Computed values

PET-MAD-S 1.6 (machine-learned potential) run on WInN3 (P2_1/m) (remark: without LO-TO splitting) finished: highest phonon wavenumber at q = 0 (without LO–TO splitting) = 939 1/cm
PET-OMat-S (machine-learned potential) run on LiPd5As (P4/mmm) (remark: without LO-TO splitting) finished: highest phonon wavenumber at q = 0 (without LO–TO splitting) = 321 1/cm